First-principles data

crystal & system & functional & remark & result \\
\hline
otherwise chlorine-terminated Ge(001) 2x1 surface & reaction SiH3CH3(g) → SiH3* + CH3* (dissociative adsorption) at the two atoms of one dimer (bare Ge and bare Ge), periodic surface cell, 2.56 nm² & RPBE//r2SCAN+rVV10 & r2SCAN+rVV10 missed its lab check on barriers; a higher saddle may lie on the way & transition-state energy relative to the adsorbed state 1.64 eV; ΔE‡ measured from the infinitely separated reactants 1.65 eV; reverse barrier 2.41 eV \\
hydroxylated m-ZrO2(-111) (4.5 bridging OH nm⁻²) & reaction O-Zr(NMe2)3* → O-ZrH(NMe2)2* + MeN=CH2 (β-hydride elimination; following O-H* + Zr(NMe2)4 → O-Zr(NMe2)3* + HNMe2; the grafted Zr is bonded to two O of the surface), slab area 1.33 nm² per cell & HSE06-D3(BJ)//r2SCAN+rVV10 & not checked against measurements & activation energy 1.94 eV; reverse barrier height measured from the adsorbed product state 0.21 eV; overall E_a (max. rise from any state to a later state, incl. desorption) 2.54 eV \\
(101) surface of α-cristobalite SiO2 with 4.9 Q³ silanols per nm² & reaction Zn-O-H* + SiH3(NiPr2) → Zn-O-SiH3* + HNiPr2 (next cycle's ligand exchange; following O-H* + ZnMe2 → O-ZnMe* + CH4 and then O-ZnMe* + H2O → O-Zn(OH)* + CH4; the grafted Zn is bonded to one O and one OH of the surface), slab area 1.63 nm² per cell & RPBE//r2SCAN+rVV10 & r2SCAN+rVV10 missed its lab check on barriers; a barrierless path may exist; a lower path may exist; the reference surface relaxed to a lower form & transition-state energy above the adsorbed reactants 0.56 eV; energy of the activated complex with the isolated reactants taken as zero 0.68 eV; reverse activation energy (largest rise from a minimum to a saddle point) 0.59 eV; overall E_a (max. rise from any state to a later state, incl. desorption) 0.68 eV \\
clean Si(111)-2×2 with adatoms & reaction Si3H8(g) → Si2H5* + SiH3* (dissociative adsorption; Si2H5 goes to the Si adatom and SiH3 to the Si rest atom) at an adatom and the nearest rest atom (bare Si and bare Si), 1.54 nm² cell & HSE06-D3(BJ)//r2SCAN+rVV10 & r2SCAN+rVV10 missed its lab check on barriers & transition-state energy above the adsorbed reactants 0.50 eV; energy of the activated complex with the isolated reactants taken as zero -0.25 eV; reverse barrier 2.25 eV; effective barrier (largest climb from any state to a later one along the reaction path) 0.50 eV \\
otherwise clean InSb(110) & reaction PH3(g) + Cl* → PH2* + HCl(g) (exchange with a surface group; the molecule's H atom bonds to the surface group's Cl atom, and the rest of the molecule stays on the surface) at a surface In atom, a neighbouring Sb bears H, 1.80 nm² cell & RPBE//r2SCAN+rVV10 & not checked against measurements; the barrier may be largely the molecule's release from another site; the saddle may be that of another motion & transition-state energy relative to the adsorbed state 1.16 eV; ΔE‡ measured from the infinitely separated reactants 0.92 eV; reverse reaction barrier relative to the adsorbed product state 0.03 eV; effective energy barrier including the desorption step (largest climb from any state to any later state) 1.21 eV \\
surface-fluorinated α-Al2O3(0001), 10.2 F nm⁻² & ligand transfer F* + AlCl(CH3)2 → CH3* + AlFCl(CH3), which hands CH3 to a top Al atom (originally bonded to 2 O and 2 F; already with 1 CH3 in place of as many F), 1.37 nm^2 surface supercell & ωB97M-V//r2SCAN+rVV10 & r2SCAN+rVV10 missed its lab check on barriers; a higher saddle may lie on the way; a lower path may exist; the saddle may be that of another motion; the starting surface has a lower form & ΔE‡ relative to the adsorbed state 2.07 eV; relative energy of the transition state, with the separated reactants as zero 0.39 eV; activation energy of the reverse reaction, measured from the adsorbed products 0.77 eV \\
β-Si3N4(0001) terminated with 6.0 NH2/nm² and 6.0 NH/nm² & etch step (*N)SiF3 + HF(g) + H2O(g) → *NH + H2O(g) + SiF4(g) (HF breaking the last Si-N back bond, with H2O as the proton's relay; once the site has reacted with 2 HF; the site also has a dative bond), 1.50 nm^2 surface supercell & RPBE//r2SCAN+rVV10 & r2SCAN+rVV10 missed its lab check on barriers; the reference surface relaxed to a lower form & ΔE‡ relative to the adsorbed state 1.25 eV; relative energy of the transition state, with the separated reactants as zero 0.82 eV; activation energy of the reverse reaction, measured from the adsorbed products 1.98 eV; overall activation barrier including product desorption (maximum energy increase from any state to a subsequent one) 1.25 eV \\
Si0.5Ge0.5(100) with Si–OH and Ge–H on every dimer, alternating between the two sides of the row & etch step (*Ge)2(*GeH)Si(OH) + HF(g) → (*Ge)2SiF(OH) + *GeH2 (HF breaking the Si-Ge dimer bond), site: Si, initial bonds: O 1.66 Å, Ge 2.39 Å, Ge 2.39 Å, Ge 2.46 Å, bond broken: 2.46 Å, cell area: 1.22 nm² & HSE06-D3(BJ)//r2SCAN+rVV10 & r2SCAN+rVV10 missed its lab check on barriers; one random arrangement of the alloy & intrinsic activation barrier (referenced to the adsorbed reactants) 1.72 eV; transition-state energy minus the sum of the isolated reactant energies 1.13 eV; reverse barrier 2.40 eV \\